Calculated properties

Compound & Symmetry & Theory & Volume [Å³ per atom] \\
\hline
ordered LiTe0.5S1.5 & Cc, no. 9 & DFT (PBEsol) & 19.0 \\